Calculated properties

Crystal & Case & Theory & Remark & Result \\
\hline
β-Si3N4(0001) with 6.0 Si-H and 6.0 NH per nm² & reaction Ru(tmm)(CO)3 → Ru(tmm)(CO)2* + CO (Ru(tmm)(CO)3 = tricarbonyl(trimethylenemethane)ruthenium), 1.50 nm² cell, gas at 10 Pa & transition-state theory on r2SCAN+rVV10 & this method missed its lab check on sticking probabilities; from a constrained structure, not a true saddle; with estimated vibrations & activation energy for reaction out of the adsorbed state from the Arrhenius equation at 250 °C 1.66 eV; log10 of the prefactor of the reaction from the adsorbed state in s⁻¹ at 250 °C 11.3; decadic logarithm of the rate coefficient in s⁻¹ for reaction out of the adsorbed state at 250 °C -4.6; log10 of the probability of reaction per gas-surface collision at 250 °C -17.5 \\
amorphous Al2O3 with 7.2 OH per nm² & reaction O-H* + MoCl5 → O-MoCl4* + HCl at a full inhibitor layer of acetylacetone (enol) (bound by Hacac + OH* → C5H7O2* + H2O; 3.6 per nm²), less one molecule per cell,, 1.11 nm² cell, gas at 10 Pa & transition-state theory on HSE06-D3(BJ)//r2SCAN+rVV10 & not checked against measurements; from a constrained structure, not a true saddle; one patch of a glass that a learned potential made; the slab has a lower form; the top may be a constrained point on the way into the layer; with estimated vibrations & activation energy for reaction out of the adsorbed state from the Arrhenius equation at 400 °C 0.30 eV; decadic logarithm of the rate coefficient in s⁻¹ for reaction out of the adsorbed state at 400 °C 9.8; log10 of the probability of reaction per gas-surface collision at 400 °C -2.3 \\